Q: What does r2SCAN meta-GGA give for a nitrogen substitutional on oxygen (N_O) in low quartz (SiO₂) (charge 0, C1 symmetry, atom: the defect's N, with 2 Si as neighbours)?
A: The largest principal self-force constant with all other atoms frozen is 48.8 eV/Å², the intermediate principal value of the onsite force-constant tensor Φii (all other atoms clamped) is 10.4 eV/Å² and the self-force constant along the softest principal axis with the rest of the lattice frozen is 5.57 eV/Å².